| formula | theory | remark | hopping diffusion barrier in the easiest direction [eV] | barrier for exchange with a surface atom [eV] |
|---|---|---|---|---|
| a single Mo adatom on Cu(100) with Mo in a quarter of its top layer | r2SCAN+rVV10 | not checked against measurements; the added element's arrangement is assumed | 1.097 | 0.325 |
| isolated W adatom on a pseudomorphic Au monolayer on Ru(0001) | DFT-PBEsol | not checked against measurements; the adatom is metastable, as it's lower once it enters or rearranges the surface; functionals disagree on its spin; the added element's arrangement is assumed | 0.146 | 0.464 |